Crystal, Space group, Case, experiment, Method, Remark, Result
ThCr2Si2-type SrCo2P2, I4/mmm, "(101) surface, 3.5 Å film", -, PBEsol, -, electron work function 4.61 eV
orthorhombic W3MoSi8, No. 65, -, -, PET-OMAD-S (machine-learned potential), without LO-TO splitting, maximum zone-center phonon frequency (no LO-TO splitting) 423 cm⁻¹
(110) tetragonal Ti2CN surface, No. 123, thickness t = 8.5 Å, -, r2SCAN, -, computed VBM–CBM gap 0.00 eV
(010) orthorhombic Mg3Cu5 surface, No. 38, thickness t = 17.9 Å, -, PBEsol, -, electron work function 4.29 eV
orthorhombic HfTiSiGe, No. 47, -, -, LDA (VWN), doubtful: it includes the strain energy of another functional's geometry, "energy of mixing ΔE_mix (reference states: Ti2SiGe and Hf2SiGe, both in space group Pmmm) 12.91 meV/atom"
orthorhombic Cs2Ni3Se4, No. 69, "neutral Va_Ni (site 2 of 2), supercell of 36 atoms", -, HSE06, -, computed widest band gap in the vicinity of the Fermi level 0.903 eV; computed ε(lowest unoccupied) − ε(highest occupied) 0.284 eV; largest on-site spin moment 0.240 Bohr magnetons
Cd5Hg3SSeTe6, P1, -, -, r2SCAN, -, volume 33.2 Å^3/atom
GaAl3PAs3, R3m, "In substituting for Ga, 1 in 4", -, PBE, -, computed widest band gap in the vicinity of the Fermi level 1.189 eV; computed ε(lowest unoccupied) − ε(highest occupied) 1.189 eV
(11-20) rhombohedral MgCdS2 surface, No. 160, thickness t = 8.1 Å, -, LDA, -, ionization potential 6.37 eV
(0001) hexagonal Ni3Sn surface, -, thickness t = 4.2 Å, -, PBE, doubtful: it includes the strain energy of another functional's geometry, surface energy σ 1.26 J/m^2
trigonal AgAl, No. 156, "Pb_Ag (site 1 of 4), substitution level 1/16", -, PBEsol, doubtful, substitution energy 0.63 eV
tetragonal In5P4As, No. 119, -, -, PBE, -, K_0 57 GPa
orthorhombic LaAu2, No. 74, "neutral Va_La, 24-atom host supercell, La-rich regime", -, revPBE, doubtful: it includes the strain energy of another functional's geometry, E_f 3.49 eV
NaNbO3 (sodium niobate), -, "(10-11) surface slab, ca. 9 Å thick", -, HSE06@PBE, -, CBM depth below vacuum 1.88 eV
PdTeSe, P3m1, "(11-20) surface, 5.9 Å film", -, r2SCAN+rVV10, -, electron work function 5.16 eV
CaAg, Cmcm, "Ga substituting for Ag, 1 in 12", -, PBE, -, substitution energy -0.07 eV
InGa3P3Sb, P1, -, -, PBEsol+D3(BJ), -, CBM effective mass 0.07 mₑ
monoclinic NiFe, No. 12, -, "Fe0.5Ni0.5 (alloy, Fm-3m): ordered moment = 2.6 μB (for Fe, neutron diffraction and magnetometry)", PBEsol, -, D(E) averaged from about 0.2 eV below to about 0.2 eV above E_F 0.934 states/eV per atom; Fermi velocity averaged over the Fermi surface 2.651 10⁵ m/s; spin polarization near the Fermi level -55.29 %; largest on-site spin moment 2.506 Bohr magnetons
(10-11) rhombohedral Mn4Cu surface, No. 166, thickness t = 6.4 Å, -, PBE, doubtful: it includes the strain energy of another functional's geometry, surface energy σ 3.14 J/m^2
(11-20) wurtzite lithium chloride surface, -, thickness t = 11.8 Å, "bulk LiCl (NaCl structure, Fm-3m): band gap = 9.4 eV", HSE06+D3(BJ), -, computed minimum vertical band gap 7.166 eV
CsCl-type MgAg, -, -, "bulk modulus = 68.6 GPa (beta', single crystal, 77 K, from single-crystal elastic constants)", r2SCAN, -, K_0 70 GPa
Hf2TiC3, I4/mmm, "(110) surface, 9.0 Å film", -, r2SCAN, -, D(E) averaged from about 0.2 eV below to about 0.2 eV above E_F 0.141 states/eV per atom
beta-indium monoselenide, -, "two-dimensional structure, 1 ML", -, PET-OMAD-S+D3(BJ) (machine-learned potential), -, cleaving energy 0.49 J/m^2
(110) cubic indium phosphide surface, No. 216, thickness t = 14.5 Å, "bulk InP (sphalerite, F-43m): band gap = 1.35 eV (at Γ)", PBE0@PBE, -, computed VBM–CBM gap 2.31 eV